Simulation summary

r²SCAN+rVV10 run on isolated In atom adsorbed on the basal plane of single-layer 1T-PtSe2 (remark: may depend on the cell and k-mesh) finished: nearest-neighbour distance to Se at the saddle point for the most facile hop = 2.95 Å, height h at the TS of the most favorable hop, above the top atom of the clean surface = 2.30 Å, Bader charge at the saddle point of the lowest-barrier hop = 0.61 e, adatom local spin magnetic moment, magnitude, by Hirshfeld analysis at the saddle of the minimum-barrier hop = 0.03 μ_B